Calculated properties

ZnHg2Cd2Se3S2 (Cm, monoclinic) (+1% biaxial strain parallel to (100)) was studied in GW (G0W0 from r²SCAN), where its calculated energy band gap equals 0.9 eV.

Ru2IrSc (P4/mmm, tetragonal) was studied in v2-sregTM, where its calculated energy band gap equals 0.0 eV.